MgLa3Al2 (P4/mmm), (110) surface, 10.6 Å film by DFT (r2SCAN) -> surface energy σ 0.85 J/m2
V8Co(110) surface (No. 139), 12.3 Å thick by r2SCAN+rVV10 -> surface energy σ 3.22 J/m2
InAl2As3(100) surface (No. 31), 8.2 Å thick by PET-OMAD-S (machine-learned potential) -> surface energy σ 0.66 J/m2
BaInTaO5(010) surface (No. 15), 9.7 Å thick by DFT (PBEsol) -> surface energy σ 1.86 J/m2
MnAu2Ga(110) surface (No. 225), 6.7 Å thick by hybrid DFT (HSE06) (remark: doubtful: it includes the strain energy of another functional's geometry) -> surface energy σ 0.70 J/m2
ScPd2In7(100) surface (No. 139), 6.8 Å thick by SevenNet-0 (machine-learned potential) -> surface energy σ 0.56 J/m2
Ag3PSe4(100) surface (No. 31), 11.8 Å thick by DFT-LDA (remark: doubtful: it includes the strain energy of another functional's geometry) -> surface energy σ 0.42 J/m2
Ti2Pt2InBi(110) surface (No. 122), 6.6 Å thick by DFT (PBEsol) -> surface energy σ 1.61 J/m2
Pd2SeS3 (P21), (100) surface, 17.3 Å film by MS-PBEl (remark: doubtful: it includes the strain energy of another functional's geometry) -> surface energy σ 0.47 J/m2
SrCrMn2F8(100) surface (No. 65), 10.5 Å thick by hybrid DFT (HSE06) (remark: not the ground state) -> surface energy σ 0.37 J/m2
CaPtGe (P21/c), (001) surface, 13.9 Å film by hybrid DFT (HSE06) (remark: doubtful: it includes the strain energy of another functional's geometry) -> surface energy σ 1.36 J/m2
VCo2Ga(110) surface (No. 225), 6.0 Å thick by SevenNet-0 (machine-learned potential) -> surface energy σ 1.69 J/m2